Relaxed structures from a DFT study of interstitial O at the Sb core of the 90° Shockley partial in GaSb (F-43m)

They can include metastable forms and reference structures, such as a clean host or a free molecule. Learned potentials proposed many of the starting structures, and made any amorphous part.

The defect in the dipole's cell (Ga288OSb288, charge -3, net moment 1 μB), relaxed in r2SCAN:
577
Lattice="21.2393 -21.3152 0.0118 23.7565 21.3152 -0.032 0 0 17.3492" pbc="T T T"
Sb 22.119 -18.215 0.009
Ga 24.592 -17.32 0.008
Sb 24.486 -14.665 0.005
Sb 11.915 -11.055 0.005
Sb 19.449 -11.09 0.004
Sb 26.907 -11.097 -0.001
Ga 21.954 -10.214 0.003
Sb 21.977 -7.559 0.008
Sb 29.383 -7.596 -0.002
Ga 24.481 -6.673 0.009
Ga 31.867 -6.745 0.017
Ga 9.3 -6.628 0.006
Ga 16.991 -6.638 -0.003
Sb 9.206 -3.962 0.01
Sb 24.587 -4.027 0.013
Ga 4.148 -3.11 0.009
Ga 19.656 -3.11 0.007
Ga 27.051 -3.026 0.009
Sb 20.013 -0.465 0.01
Ga 1.268 0.446 0.037
Ga 22.541 0.427 0.01
Sb 22.883 3.08 -0.004
Sb 15.521 3.226 -0.001
Ga 25.427 3.97 -0.009
Ga 33.297 3.984 0.011
Ga 18 4.05 -0.001
Sb 25.52 6.635 -0.011
Sb 18.07 6.684 -0.004
Sb 33.206 6.656 0.003
Ga 28.048 7.508 -0.004
Ga 20.558 7.556 -0.012
Ga 35.706 7.582 -0.021
Sb 13.121 10.198 -0.013
Sb 20.578 10.202 -0.016
Sb 28.074 10.181 -0.014
Ga 15.609 11.057 0.001
Ga 23.066 11.098 -0.017
Ga 30.585 11.087 -0.014
Sb 15.578 13.693 0.019
Sb 23.025 13.753 -0.022
Sb 30.553 13.758 -0.023
Ga 18.036 14.624 -0.02
Ga 25.517 14.645 -0.023
Sb 25.412 17.302 -0.029
Sb 31.833 -4.124 0.067
Ga 34.248 -3.145 0.078
Sb 3.799 -0.452 0.099
Ga 8.595 0.425 0.07
Sb 34.031 -0.476 0.226
Ga 14.935 0.669 0.341
O 30.599 0.045 1.217
Ga 12.649 0.661 1.338
Sb 13.22 -3.865 1.998
Ga 26.371 0.351 2.013
Sb 11.877 3.153 2.02
Sb 30.631 -11.084 2.146
Ga 13.17 -6.554 2.089
Ga 15.849 -3.052 2.141
Ga 37.952 -3.128 2.144
Sb 37.767 -0.457 2.068
Ga 42.53 0.462 2.127
Sb 26.7 3.024 2.114
Ga 29.308 3.828 2.078
Ga 7.035 4.056 2.119
Ga 14.29 4.143 2.129
Sb 29.337 6.547 2.121
Ga 9.424 7.603 2.098
Sb 31.872 10.195 2.149
Ga 19.333 11.081 2.148
Ga 26.818 11.095 2.148
Sb 19.291 13.724 2.136
Sb 26.789 13.761 2.148
Ga 21.762 14.634 2.142
Sb 21.65 17.287 2.131
Ga 24.119 18.187 2.134
Sb 23.793 20.848 2.143
Sb 18.377 -18.201 2.178
Ga 20.866 -17.308 2.18
Sb 20.749 -14.654 2.174
Sb 28.197 -14.62 2.152
Ga 23.24 -13.77 2.172
Ga 15.722 -13.742 2.176
Sb 15.683 -11.069 2.165
Sb 23.193 -11.118 2.171
Ga 10.627 -10.169 2.18
Ga 18.199 -10.188 2.178
Ga 25.68 -10.221 2.176
Ga 33.129 -10.247 2.168
Sb 25.697 -7.579 2.18
Sb 33.108 -7.618 2.181
Sb 10.632 -7.47 2.171
Sb 18.221 -7.522 2.186
Ga 20.746 -6.654 2.181
Ga 28.184 -6.691 2.175
Ga 35.578 -6.727 2.185
Sb 28.221 -4.059 2.168
Sb 35.522 -4.087 2.198
Sb 5.454 -3.979 2.186
Sb 20.864 -3.996 2.193
Ga 23.394 -3.1 2.179
Ga 7.959 -3.028 2.225
Sb 23.768 -0.463 2.171
Sb 16.401 -0.438 2.239
Ga 18.893 0.437 2.2
Sb 4.601 3.097 2.166
Sb 19.159 3.094 2.166
Sb 34.566 3.059 2.24
Ga 21.664 3.984 2.159
Ga 37.076 3.985 2.175
Sb 21.773 6.644 2.156
Sb 36.976 6.66 2.15
Sb 14.356 6.753 2.162
Ga 24.279 7.538 2.151
Ga 31.853 7.501 2.152
Ga 16.85 7.563 2.163
Sb 16.853 10.195 2.166
Sb 24.311 10.201 2.151
Ga 29.294 14.67 2.152
Ga 30.705 -3.241 2.296
Ga 5.097 0.454 2.254
Sb 7.684 -0.363 2.414
Ga 35.264 0.449 2.351
Sb 31.575 -0.817 2.699
Sb 12.662 -0.385 3.867
Ga 12.071 -2.98 4.221
Ga 10.677 4.106 4.22
Sb 10.662 6.734 4.247
Sb 22.129 -18.212 4.347
Ga 24.604 -17.31 4.348
Sb 16.984 -14.658 4.344
Sb 24.489 -14.659 4.341
Ga 19.488 -13.767 4.348
Ga 26.967 -13.76 4.337
Sb 11.88 -11.118 4.344
Sb 19.45 -11.106 4.341
Sb 26.922 -11.113 4.338
Ga 14.39 -10.169 4.324
Ga 21.956 -10.219 4.342
Ga 29.404 -10.219 4.326
Sb 21.987 -7.562 4.344
Sb 29.411 -7.583 4.342
Sb 14.404 -7.474 4.299
Ga 24.49 -6.658 4.345
Ga 9.383 -6.508 4.348
Sb 39.207 -4.085 4.283
Ga 4.109 -3.126 4.341
Ga 19.607 -3.094 4.35
Sb 3.756 -0.465 4.346
Sb 27.449 -0.467 4.308
Sb 41.401 -0.468 4.316
Ga 1.241 0.446 4.333
Ga 22.527 0.431 4.34
Ga 38.895 0.402 4.268
Sb 30.476 2.958 4.306
Sb 38.359 3.045 4.339
Sb 15.442 3.094 4.271
Sb 22.896 3.083 4.316
Sb 8.21 3.223 4.32
Ga 17.931 3.978 4.326
Ga 25.447 3.96 4.275
Ga 40.847 3.996 4.33
Sb 18.042 6.634 4.328
Sb 25.538 6.633 4.302
Sb 33.1 6.561 4.319
Ga 20.534 7.527 4.322
Ga 28.071 7.508 4.277
Ga 35.629 7.494 4.313
Ga 13.136 7.6 4.329
Sb 13.122 10.22 4.334
Sb 20.56 10.181 4.319
Sb 28.099 10.194 4.299
Ga 15.614 11.069 4.329
Ga 23.05 11.08 4.316
Ga 30.613 11.129 4.311
Sb 15.582 13.699 4.335
Sb 23.008 13.737 4.313
Sb 30.618 13.82 4.313
Ga 18.053 14.593 4.302
Ga 25.498 14.629 4.311
Sb 25.382 17.286 4.308
Ga 20.408 18.181 4.305
Ga 31.924 -6.796 4.392
Ga 16.949 -6.616 4.352
Sb 31.945 -4.177 4.429
Sb 24.607 -4.007 4.35
Sb 17.033 -3.943 4.363
Sb 9.407 -3.798 4.353
Ga 27.118 -3.108 4.355
Sb 19.973 -0.448 4.421
Ga 30.009 0.302 4.444
Ga 15.147 0.422 4.387
Ga 33.065 3.851 4.35
Ga 34.42 -3.299 4.46
Ga 8.796 0.657 4.69
Sb 34.887 -0.689 4.767
Ga 11.075 0.649 5.694
Sb 37.52 -0.652 6.253
Sb 11.828 3.137 6.367
Ga 29.198 3.952 6.437
Ga 9.429 7.566 6.437
Sb 18.383 -18.22 6.522
Ga 20.87 -17.314 6.522
Sb 20.752 -14.657 6.516
Sb 28.19 -14.624 6.519
Ga 15.646 -13.817 6.499
Ga 23.246 -13.766 6.514
Sb 15.645 -11.126 6.487
Sb 23.202 -11.109 6.511
Sb 30.629 -11.117 6.486
Ga 33.121 -10.285 6.527
Ga 10.618 -10.183 6.509
Ga 18.169 -10.233 6.503
Ga 25.692 -10.204 6.503
Sb 18.21 -7.563 6.501
Sb 25.717 -7.553 6.512
Sb 10.627 -7.484 6.513
Ga 20.734 -6.678 6.506
Ga 28.215 -6.661 6.512
Ga 13.16 -6.563 6.487
Sb 5.423 -4.014 6.499
Sb 20.854 -4.018 6.505
Sb 28.311 -4.012 6.526
Sb 13.206 -3.87 6.477
Ga 37.997 -3.25 6.463
Ga 7.916 -3.058 6.499
Ga 23.382 -3.118 6.507
Sb 23.721 -0.469 6.503
Ga 26.234 0.443 6.456
Ga 42.561 0.444 6.496
Sb 4.597 3.102 6.506
Sb 19.136 3.084 6.498
Sb 26.631 3.088 6.48
Ga 36.917 3.825 6.491
Ga 14.315 4.001 6.458
Ga 21.657 3.971 6.479
Ga 7.042 4.057 6.517
Sb 36.881 6.542 6.481
Sb 21.769 6.635 6.487
Sb 29.293 6.626 6.47
Sb 14.339 6.65 6.477
Ga 16.823 7.534 6.492
Ga 24.28 7.52 6.473
Ga 31.83 7.504 6.481
Sb 16.839 10.178 6.499
Sb 24.305 10.184 6.48
Sb 31.86 10.196 6.481
Ga 19.325 11.068 6.488
Ga 26.814 11.068 6.469
Sb 19.284 13.715 6.482
Sb 26.774 13.735 6.473
Ga 21.76 14.625 6.485
Ga 29.275 14.641 6.474
Sb 21.653 17.279 6.478
Ga 24.123 18.187 6.483
Sb 23.848 20.854 6.504
Sb 33.119 -7.672 6.556
Ga 35.602 -6.845 6.558
Sb 35.586 -4.239 6.611
Ga 30.825 -3.164 6.583
Ga 15.798 -3.012 6.554
Sb 7.336 -0.442 6.606
Ga 4.855 0.439 6.555
Ga 18.665 0.443 6.578
Sb 34.274 3.001 6.575
Sb 31.14 -0.516 6.66
Sb 16.061 -0.352 6.736
Ga 33.66 0.396 6.831
Sb 11.072 -0.418 8.2
Ga 11.702 -3.012 8.546
Sb 14.433 -7.535 8.631
Sb 41.24 -0.488 8.58
Ga 38.644 0.333 8.563
Sb 38.285 2.999 8.638
Ga 40.796 3.966 8.641
Ga 10.691 4.081 8.554
Sb 10.653 6.706 8.604
Ga 13.141 7.541 8.649
Ga 28.036 7.52 8.647
Sb 30.551 13.751 8.65
Ga 25.514 14.632 8.649
Sb 25.406 17.291 8.649
Ga 20.391 18.178 8.639
Sb 22.134 -18.221 8.687
Ga 24.603 -17.318 8.684
Sb 16.946 -14.681 8.67
Sb 24.494 -14.662 8.68
Ga 19.459 -13.779 8.677
Ga 26.958 -13.727 8.675
Sb 11.872 -11.128 8.678
Sb 19.43 -11.114 8.677
Sb 26.918 -11.088 8.674
Ga 14.391 -10.217 8.657
Ga 21.941 -10.223 8.676
Ga 29.408 -10.22 8.654
Sb 21.971 -7.564 8.681
Sb 29.415 -7.582 8.675
Ga 16.969 -6.661 8.67
Ga 24.479 -6.667 8.679
Ga 31.909 -6.745 8.707
Ga 9.297 -6.63 8.68
Sb 31.96 -4.113 8.743
Sb 39.198 -4.097 8.66
Sb 9.205 -3.965 8.685
Sb 17.088 -3.998 8.667
Sb 24.585 -4.011 8.684
Ga 4.143 -3.119 8.687
Ga 19.638 -3.119 8.676
Ga 27.095 -3.11 8.679
Sb 19.995 -0.47 8.672
Sb 27.348 -0.455 8.668
Ga 1.268 0.438 8.732
Ga 8.6 0.42 8.747
Ga 22.514 0.442 8.657
Ga 29.846 0.456 8.684
Sb 8.274 3.099 8.653
Sb 22.861 3.09 8.664
Sb 30.386 3.078 8.655
Sb 15.529 3.227 8.67
Ga 32.983 3.928 8.719
Ga 25.396 3.983 8.654
Ga 18.01 4.055 8.668
Sb 25.51 6.645 8.657
Sb 33.063 6.61 8.681
Sb 18.072 6.691 8.667
Ga 35.609 7.48 8.652
Ga 20.564 7.556 8.661
Sb 13.134 10.162 8.663
Sb 20.575 10.205 8.662
Sb 28.065 10.188 8.65
Ga 15.619 11.028 8.688
Ga 23.068 11.087 8.655
Ga 30.581 11.078 8.656
Sb 15.59 13.653 8.721
Sb 23.02 13.744 8.655
Ga 18.047 14.582 8.657
Ga 34.43 -3.254 8.777
Sb 3.797 -0.461 8.785
Sb 34.859 -0.666 8.991
Ga 14.943 0.671 9.011
Ga 12.657 0.66 10.01
Sb 13.218 -3.869 10.67
Sb 37.474 -0.594 10.731
Sb 11.884 3.151 10.695
Sb 18.369 -18.222 10.825
Ga 20.859 -17.317 10.84
Sb 20.743 -14.662 10.839
Sb 28.197 -14.63 10.825
Ga 15.64 -13.824 10.841
Ga 23.236 -13.771 10.84
Sb 15.642 -11.129 10.834
Sb 23.194 -11.116 10.841
Sb 30.629 -11.105 10.818
Ga 33.132 -10.297 10.837
Ga 10.619 -10.176 10.849
Ga 18.164 -10.226 10.848
Ga 25.683 -10.213 10.845
Sb 25.702 -7.564 10.847
Sb 10.629 -7.476 10.841
Ga 28.197 -6.683 10.84
Ga 13.166 -6.559 10.759
Sb 28.275 -4.032 10.846
Ga 37.99 -3.18 10.828
Ga 15.846 -3.054 10.813
Sb 30.981 -0.503 10.805
Ga 42.436 0.429 10.771
Sb 4.606 3.09 10.84
Sb 19.162 3.096 10.843
Sb 26.609 3.094 10.842
Ga 36.896 3.798 10.813
Ga 7.038 4.048 10.792
Ga 21.668 3.987 10.849
Ga 29.17 3.981 10.836
Ga 14.299 4.137 10.806
Sb 36.875 6.526 10.812
Sb 21.774 6.647 10.837
Sb 29.282 6.649 10.835
Sb 14.363 6.744 10.843
Ga 24.282 7.534 10.839
Ga 9.423 7.586 10.769
Ga 16.857 7.557 10.846
Sb 24.31 10.198 10.831
Sb 31.86 10.205 10.836
Ga 19.334 11.084 10.838
Ga 26.817 11.091 10.826
Sb 19.283 13.729 10.838
Sb 26.787 13.757 10.824
Ga 21.756 14.631 10.822
Ga 29.294 14.664 10.827
Sb 21.637 17.284 10.814
Ga 24.108 18.181 10.81
Sb 23.734 20.838 10.804
Sb 33.119 -7.679 10.851
Sb 18.199 -7.551 10.856
Ga 35.586 -6.796 10.906
Ga 20.727 -6.671 10.851
Sb 5.455 -3.984 10.861
Sb 20.843 -4.008 10.861
Ga 30.767 -3.163 10.88
Ga 23.371 -3.108 10.855
Ga 7.959 -3.03 10.899
Sb 23.649 -0.453 10.864
Sb 16.404 -0.439 10.912
Ga 5.103 0.448 10.929
Ga 18.896 0.439 10.876
Ga 26.177 0.452 10.853
Sb 34.25 2.942 10.87
Ga 31.825 7.517 10.861
Sb 16.857 10.189 10.861
Sb 35.565 -4.175 10.954
Ga 33.499 0.33 11
Sb 7.688 -0.366 11.09
Sb 12.667 -0.384 12.541
Ga 12.074 -2.979 12.894
Ga 29.818 0.441 12.927
Ga 38.735 0.417 12.889
Ga 10.679 4.104 12.895
Sb 10.663 6.731 12.922
Sb 22.123 -18.218 13.007
Ga 24.599 -17.318 13.014
Sb 16.978 -14.662 13
Sb 24.48 -14.669 13.009
Ga 19.483 -13.771 13.007
Ga 26.958 -13.776 13.005
Sb 11.88 -11.116 13.01
Sb 19.446 -11.109 13.008
Sb 26.904 -11.133 13.007
Ga 29.385 -10.257 12.992
Ga 14.39 -10.169 12.991
Ga 21.952 -10.223 13.01
Sb 21.981 -7.565 13.012
Sb 29.369 -7.629 13.008
Sb 14.404 -7.474 12.968
Ga 31.869 -6.85 13.005
Ga 24.482 -6.661 13.013
Ga 16.949 -6.617 13.023
Ga 9.386 -6.507 13.02
Sb 31.864 -4.24 13.02
Sb 39.181 -4.05 13.022
Sb 24.591 -4.008 13.016
Sb 17.03 -3.945 13.035
Sb 9.41 -3.796 13.025
Ga 4.109 -3.126 13.012
Ga 19.603 -3.097 13.028
Ga 27.099 -3.111 13.012
Sb 3.744 -0.467 13.008
Sb 27.328 -0.454 13.04
Sb 41.291 -0.47 12.966
Ga 1.222 0.44 12.98
Sb 30.44 3.048 12.992
Sb 15.444 3.092 12.952
Sb 22.882 3.087 13.023
Sb 38.34 3.069 12.961
Sb 8.212 3.221 12.995
Ga 17.935 3.973 13.008
Ga 25.426 3.974 13.045
Ga 40.842 3.99 12.957
Sb 18.046 6.627 13.01
Sb 25.529 6.646 13.013
Sb 33.096 6.576 13.031
Ga 20.536 7.526 13.007
Ga 28.051 7.548 13.014
Ga 35.631 7.496 12.983
Ga 13.138 7.593 13.008
Sb 13.124 10.213 13.017
Sb 20.561 10.182 13.005
Sb 28.093 10.222 12.999
Ga 15.615 11.059 13.03
Ga 23.051 11.081 12.999
Ga 30.614 11.137 13.003
Sb 23.007 13.739 12.991
Sb 30.619 13.825 12.993
Ga 18.038 14.619 13.009
Ga 25.499 14.628 12.988
Sb 25.382 17.286 12.98
Ga 20.392 18.19 12.988
Ga 34.292 -3.303 13.106
Sb 19.951 -0.448 13.111
Ga 15.153 0.421 13.064
Ga 22.493 0.439 13.074
Ga 33.072 3.875 13.054
Sb 15.581 13.689 13.061
Ga 8.8 0.656 13.363
Sb 33.809 -0.706 13.451
Ga 11.078 0.649 14.368
Sb 31.232 -0.71 14.807
Sb 11.826 3.139 15.044
Sb 37.652 -0.475 15.119
Ga 42.547 0.457 15.119
Ga 14.312 4.004 15.137
Ga 37.074 4.002 15.139
Sb 36.97 6.67 15.149
Ga 9.43 7.573 15.11
Sb 18.376 -18.205 15.17
Ga 20.866 -17.315 15.178
Sb 20.749 -14.657 15.181
Sb 28.189 -14.621 15.191
Ga 23.241 -13.773 15.182
Ga 15.719 -13.743 15.167
Sb 15.682 -11.071 15.156
Sb 23.191 -11.118 15.182
Sb 30.63 -11.109 15.159
Ga 10.629 -10.171 15.18
Ga 18.199 -10.2 15.175
Ga 25.679 -10.223 15.173
Ga 33.118 -10.247 15.19
Sb 25.691 -7.577 15.182
Sb 33.096 -7.626 15.205
Sb 10.632 -7.475 15.185
Sb 18.227 -7.539 15.173
Ga 20.749 -6.665 15.181
Ga 28.181 -6.695 15.175
Ga 35.569 -6.743 15.234
Ga 13.166 -6.556 15.158
Sb 28.208 -4.057 15.203
Sb 5.425 -4.008 15.172
Sb 20.863 -4.01 15.178
Sb 13.209 -3.865 15.151
Ga 30.713 -3.295 15.182
Ga 7.92 -3.056 15.171
Ga 23.388 -3.112 15.194
Ga 37.919 -3.139 15.178
Ga 15.803 -3.011 15.23
Sb 23.739 -0.471 15.202
Ga 4.851 0.441 15.216
Sb 26.674 3.04 15.2
Sb 4.591 3.104 15.177
Sb 19.131 3.08 15.184
Sb 34.574 3.066 15.179
Ga 21.648 3.968 15.183
Ga 29.243 3.95 15.172
Ga 7.039 4.06 15.188
Sb 21.767 6.632 15.174
Sb 29.312 6.629 15.178
Sb 14.336 6.654 15.161
Ga 16.824 7.527 15.173
Ga 24.273 7.53 15.173
Ga 31.856 7.512 15.195
Sb 16.844 10.17 15.187
Sb 24.305 10.193 15.165
Sb 31.871 10.204 15.17
Ga 19.322 11.077 15.171
Ga 26.811 11.081 15.167
Sb 19.284 13.729 15.169
Sb 26.776 13.745 15.156
Ga 21.76 14.637 15.161
Ga 29.277 14.649 15.152
Sb 21.654 17.293 15.154
Ga 24.126 18.194 15.154
Sb 23.839 20.86 15.152
Sb 35.497 -4.107 15.29
Sb 7.334 -0.439 15.274
Ga 18.66 0.441 15.274
Ga 26.281 0.365 15.331
Sb 16.057 -0.352 15.418
Ga 35.176 0.446 15.391
Sb 11.067 -0.417 16.874
Ga 31.537 0.581 17.117
Ga 11.704 -3.011 17.221
Ga 38.878 0.481 17.239
Sb 30.756 3.134 17.236
Ga 10.688 4.089 17.23
Sb 16.993 -14.629 17.346
Ga 26.951 -13.732 17.348
Ga 14.433 -10.168 17.332
Ga 29.395 -10.227 17.327
Sb 14.454 -7.498 17.306
Sb 17.104 -3.981 17.344
Sb 39.18 -4.039 17.331
Sb 27.773 -0.508 17.296
Sb 41.372 -0.454 17.292
Sb 8.27 3.105 17.328
Sb 38.373 3.117 17.32
Ga 40.868 4.024 17.317
Sb 10.65 6.717 17.281
Ga 13.133 7.569 17.323
Ga 20.393 18.195 17.314
Ga 19.495 -13.751 17.352
